## AuSeTl (space group No. 12), point defect As_Se, substituted fraction x = 1/12
PBEsol results
remark: doubtful: the average over energy may be far from the value at the Fermi level itself, and can even change the other way
DOS near EF (about ±0.4 eV): 0.192 states/eV per atom

## CoNi2PtSi5 (11-20) (space group No. 156), 7.5 Å thin film
r2SCAN results
DOS near EF (about ±0.2 eV): 0.423 states/eV per atom